ZrCuSn2 (P4/nmm), (100) surface, 4.1 Å film by GGA-PBEsol => surface energy σ 1.1 J m⁻²
ordered In0.5Ga0.5As (Pmn21, #31), (1 0 0) face, slab thickness = 6.2 Å by LAK (remark: doubtful: it includes the strain energy of another functional's geometry) => surface energy σ 0.6 J m⁻²
Fe2CoPt (Immm), (010) surface, 8.5 Å film by GGA-PBE => ⟨dNN⟩ 2.476 Å, film thickness measured between the outermost atomic centers 6.715 Å, shortest interatomic distance 2.444 Å
GeNiPd (Amm2, #38), (0 1 0) face, slab thickness = 22.2 Å by r²SCAN => E_vac − EF 4.7 eV
rutile HfO2, (0 0 1) face, slab thickness = 8.1 Å by HSEsol => VBM depth below vacuum 6.4 eV
wurtzite MgTe, P atom occupying a Te lattice site (P_Te), substitution level 1/18 by GGA-PBE => calculated largest spacing between adjacent energy levels near the Fermi level 2.615 eV, calculated E_gap (HOMO-LUMO) 0.000 eV [measured: undoped MgTe (β, wurtzite, P63mc): band gap 3.49 eV (direct)]
BiInMnTe4 (R3m, #160), isolated sheet, 1 monolayer by PBE+D3(BJ) (remark: doubtful) => E_vac − EF 4.9 eV
AlNi3Zn2 (P4/mmm, #123) by MACE-MPA-0 (machine-learned potential) => B0 142 GPa
ordered Ga0.875Al0.125N (Cm, #8) by r²SCAN => a 10.32 Å, lattice parameter b 6.346 Å, c-axis lattice parameter 7.539 Å
rutile-type O2Zr (P42/mnm, #136), F atom occupying an O lattice site (F_O), substitution level 1/16 by GGA-PBE (remark: doubtful: it includes the strain energy of another functional's geometry) => substitution energy E_sub 1.0 eV
AgO (P42/mmc, #131), (1 0 1) face, slab thickness = 8.3 Å by GGA-PBEsol => E_vac − EF 5.5 eV
AgCs2CuO2 (C2/m, #12), (0 1 0) face, slab thickness = 8.9 Å by GGA-PBE => ⟨dNN⟩ 2.227 Å, film thickness measured between the outermost atomic centers 5.817 Å, shortest interatomic distance 1.829 Å
S3SeSnTi (P3m1, #156), neutral S-site vacancy (V_S) (site 1 of 3), +1.6% biaxial strain in the (0001) plane, 24-atom supercell by PBE0 (remark: doubtful: the cells may differ in a second way, such as a distortion that only some of them made, so their differences needn't come from the stated change) => calculated largest spacing between adjacent energy levels near the Fermi level 1.614 eV, calculated E_gap (HOMO-LUMO) 1.614 eV
Cd2Zn2TeSe3 (R3m) by Stillinger-Weber (force field) => c44 24.30 GPa, highest phonon frequency at q = 0 for the cell used in the calculation 311.0 cm⁻¹, isotropic Poisson ratio (VRH) 0.293, polycrystalline longitudinal sound velocity 4.152 km/s, polycrystalline transverse sound velocity 2.246 km/s, ΘD (elastic) 250.3 K
AsGaSc2Ta2 (F222, #22), neutral Sc on the Ga site (Sc_Ga), 36-site supercell by GGA-PBE => density of states within about 0.4 eV of the Fermi energy 0.534 states/eV per atom
AlInGa2O6 (R3), Sn substituting for Al, 1 in 4 by PBEsol+D3(BJ) (remark: doubtful: it includes the strain energy of another functional's geometry) => substitution energy E_sub 5.1 eV
Hg3S2Te (P3m1) by PET-MAD-S 1.6 (machine-learned potential) => V/N 29 A^3/atom
hcp Ag, (10-10) face, slab thickness = 14.9 Å by GGA-PBEsol (remark: doubtful) => density of states within about 0.2 eV of the Fermi energy 0.264 states/eV per atom
Al3S4 (Fd-3m, #227), neutral S-site vacancy (V_S), 56-site supercell by revPBE+D3(BJ) => density of states within about 0.4 eV of the Fermi energy 0.194 states/eV per atom
As7Ga7InSe (P1, #1), large pair separation by GGA-PBEsol => a 7.715 Å, lattice parameter b 8.322 Å, c-axis lattice parameter 12.45 Å, closest separation of the Se atom pair 5.467 Å
Cd4TeSe3 (P63mc) by bond-order (force field) => alloy formation enthalpy from the P63mc parent compounds CdTe and CdSe 1.993 meV/atom
FeNi3 (I4/mmm, #139) by GGA-PBEsol => density of states within about 0.4 eV of the Fermi energy 0.972 states/eV per atom, spin polarization near EF -53.01 %, largest local spin magnetic moment μ_spin 2.752 μB [measured: Fe0.25Ni0.75 (Pm-3m): ordered moment 3.1 μB (single crystal, for Fe, 300 K, atomically ordered, neutron scattering)]
O2Si (C2, #5), neutral Si-site vacancy (V_Si) (site 1 of 2), 36-site supercell by GGA-PBEsol => net magnetic moment of the simulation cell (spin only) 2 μB, largest local spin magnetic moment μ_spin 0.436 μB
O4ScTa (Cmmm, #65), biaxial ε∥ = -3% on (100) ≡ {110}_tet by GGA-PBEsol => a 6.646 Å, lattice parameter b 6.728 Å, c-axis lattice parameter 3.019 Å
In2NP (R3m, #160), neutral P-site vacancy (V_P), 28-site supercell by GGA-PBEsol (remark: doubtful: the average over energy may be far from the value at the Fermi level itself, and can even change the other way) => density of states within about 0.4 eV of the Fermi energy 0.091 states/eV per atom
FeB-type SiTi, neutral Ti-site vacancy (V_Ti), 32-atom simulation cell, Si-rich chemical potentials by GGA-PBEsol => energy of formation 1.8 eV
ordered Ga0.5Al1.5O3 (R-3, #148) by GGA-PBEsol => V/N 9 A^3/atom
Ce2NAs, (11-20) film, about 8 Å thick (on the ordered crystal's own axes) by r²SCAN => density of states within about 0.2 eV of the Fermi energy 2.437 states/eV per atom
CaNb2O8Zr (C2, #5), neutral Nb-site vacancy (V_Nb) (site 1 of 2), 24-atom cell, μi = μi(pure element) by MS2 (remark: doubtful: it includes the strain energy of another functional's geometry) => energy of formation 14.5 eV
CW (Cmcm, #63), (0 0 1) face, slab thickness = 8.9 Å by GGA-PBE (remark: doubtful: it includes the strain energy of another functional's geometry) => surface energy σ 3.2 J m⁻² [measured: CW (P-6m2): mean surface energy 2.8 J/m²]
CoH6VZr2 (Amm2, #38) by GGA-PBE => formation enthalpy -0.3 eV/atom
MoNbSe4 (P-6m2, #187), Te atom occupying a Se lattice site (Te_Se) (next to 3 Nb), substitution level 1/16 by PBE+D3(BJ) => density of states within about 0.4 eV of the Fermi energy 0.401 states/eV per atom